First-principles data

amorphous SiO₂ slab with an areal density of 4.1 OH per nm², etch step (*O)Si(OH)3 + H2O(g) → *OH + Si(OH)4(g) (H2O breaking the last Si-O back bond, with a neighbouring group of the surface as the proton's relay; once the site has reacted with 1 H2O), site with one Si atom initially bonded to four O atoms (1.61, 1.62, 1.63, 1.64 Å), 1.45 nm² surface cell; r2SCAN+rVV10 (remark: one patch of a glass that a learned potential made; one site of one small amorphous model; the surface is metastable, as it has a lower form); lower bound on the imaginary frequency of the transition state: 332 1/cm
otherwise H-covered Si(110), reaction SiH2Br2(g) → SiH2Br* + Br* (dissociative adsorption) at two bonded surface atoms (bare Si and bare Si), 1.25 nm² cell; r2SCAN+rVV10 (remark: so low a frequency is only rough); lower bound on the imaginary frequency of the transition state: 43 1/cm